Computed values

* GaP, (110) film, about 12 Å thick, with N for the outermost P: PBE mean distance to the nearest neighbour 2.177 Å, height between the outermost atoms 8.740 Å, distance from a replaced site to the nearest atom of the rest of the film 1.934 Å
* Zr₂AuSe₄ (Fd3̄m, No. 227): PBE (remark: doubtful: it includes the strain energy of another functional's geometry) energy of formation -1.01 eV per atom
* molybdenum mononitride (P6₃/mmc, No. 194), O substituting for N (ON), 25% O doping: PBEsol density of states within about 0.4 eV of the Fermi level 0.593 states/eV per atom
* Cu2SeTe (Pmm2), Ag substituting for Cu (8-fold site), 1 in 16: MACE-MPA-0 (machine-learned potential) (remark: doubtful: it includes the strain energy of another functional's geometry) substitution energy 0.29 eV
* TiMoC (P3m1, No. 156): SevenNet-0 (machine-learned potential) volume 12.8 Å³ per atom
* Li₂CSe₃ (P6₃/mcm, No. 193), neutral vacant Se site (VSe), 36-atom cell, μi = μi(pure element): r2SCAN (remark: doubtful: it includes the strain energy of another functional's geometry) defect formation energy 0.06 eV
* InGaS3 (R32), Cl substituting for S (site 1 of 2), 1 in 18: PBEsol lattice constant a 6.386 Å, lattice constant c 17.24 Å, change in volume per atom 1.942 %
* Nb₂Mo₂SSe₇ (P3m1, No. 156), Te substituting for Se (TeSe) (site 5 of 7), on 1 of 21 sublattice sites: MACE-MPA-0 (machine-learned potential) (remark: doubtful: it includes the strain energy of another functional's geometry) substitution energy 0.52 eV
* YScN₂ (P4/nmm, No. 129), (100) face, 8.4 Å thick layer: PET-MAD-S 1.6+D3(BJ) (machine-learned potential) surface energy 2.84 J/m²
* α-silicon nitride, neutral vacant Si site (VSi) (site 2 of 2), 28-atom host supercell, Si-rich regime: PBEsol defect formation energy 11.99 eV
* CaMgHf₂P₄ (P4/mmm, No. 123): AM05 (remark: doubtful) density of states within about 0.4 eV of the Fermi level 0.256 states/eV per atom
* MnP-type nickel germanide, (001) face, 11.5 Å thick layer: PBEsol surface energy 1.68 J/m²
* Cd₂Bi₂O₄BrCl (Pm, No. 6): optB86b-vdW hole mass (harmonic mean over directions) 2.250 m_e
* TiWN (P3m1, No. 156), (112̄0) face, 4.5 Å thick layer: PBE density of states within about 0.2 eV of the Fermi level 0.665 states/eV per atom
* C15 ScIr2 (Fd-3m): PBE density of states within about 0.4 eV of the Fermi level 0.783 states/eV per atom
* Pb₄Se₃S (Pm3̄m, No. 221): PET-OMAD-S (machine-learned potential) highest zone-centre vibration of the computed cell 82.85 cm⁻¹, energy of mixing from PbS and PbSe in the Fm-3m structure 8.087 meV/atom
* BaZrTe6 (Amm2), sheet, 1 layer: PBE+D3(BJ) (remark: doubtful) work function 4.38 eV
* GeSi₂O₆ (C2, No. 5): HSE06 computed widest gap near the Fermi level 6.692 eV, computed gap between filled and empty levels 6.692 eV
* YCBr (C2/m, No. 12), sheet, 2-layer slab: optB86b-vdW density of states within about 0.2 eV of the Fermi level 0.267 states/eV per atom
* ScGaO₃ (C2/m, No. 12), (100) face, 6.3 Å thick layer: PBEsol mean distance to the nearest neighbour 1.881 Å, distance between the film's outermost nuclei 4.159 Å, shortest distance between two atoms 1.834 Å
* GaAlAs₂ (Pmn2₁, No. 31), Sn substituting for Ga (SnGa), on 1 of 8 sublattice sites: AM05 (remark: doubtful: it includes the strain energy of another functional's geometry) substitution energy 1.51 eV
* Pt₂SSe₃ (P2/m, No. 10): rev-vdW-DF2 density of states within about 0.4 eV of the Fermi level 0.272 states/eV per atom
* MgSn₂O₃ (Cmc2₁, No. 36), sheet, 2-layer slab: revPBE+D3(BJ) ionization potential 4.68 eV
* rock salt lithium fluoride, (001) face, 17.6 Å thick layer: MS2 electron affinity 0.58 eV [experimental value: LiF (Fm-3m): electron affinity = 1 eV (nanostructure, 15 nm nanocrystalline film on Si(001), not epitaxial, (e)]